Formula & System & Functional & Remark & Quadrupole coupling C_Q of ⁷¹Ga [MHz] \\
\hline
amorphous InGaZnO4 of low density (5.24 g/cm³) & Ga atom (bonded to 4 O; 3.24 Å from the defect) at interstitial H (charge +1; as a hydroxyl; nearest metals Ga at 2.4 Å, Zn at 2.5 Å, In at 2.9 Å, Zn at 2.9 Å and Zn at 3.0 Å) & HSE06 on r2SCAN geometries & such values missed their lab check; a learned potential made the glass; includes a lasting rearrangement of the glass & 13.6 \\